Simulation summary

We ran r2SCANh on Sr15CaIn16O40 in P1 and found that its formation energy from the elements is -2.36 eV atom⁻¹. We ran HSE06+D3 on AgCuHgSnSe4 in I-4 and found that its calculated minimum direct band gap is 0.43 eV, its calculated E_g (with SOC) is 0.34 eV, its ρ_calc is 6.61 g/cm^3 and its signed distance to the hull of all other phases (positive above) is 18 meV atom⁻¹.